Computed values

crystal & space group & functional & result \\
\hline
ordered YMg$_{0.5}$Zn$_{1.5}$ & P$\bar{3}$m1 & DFT (r2SCAN) & calculated energy gap 0.00 eV \\
Er3InN & Pm-3m & DFT (r2SCAN) & reflectivity difference ΔR between polarisations at λ = 555 nm 0 points \\